Computed values

PtSnTiS$_6$ (Cm), neutral V$_{S}$ (next to 2 Pt and 1 Ti), vs. pure elements, 27 atoms/cell by r2SCAN (remark: doubtful: it includes the strain energy of another functional's geometry) => defect formation energy 1.69 eV
Sn$_2$GaTi$_6$ (P31m), neutral H$_{i}$, vs. pure elements, 27 atoms/cell by PBEsol => defect formation energy -0.81 eV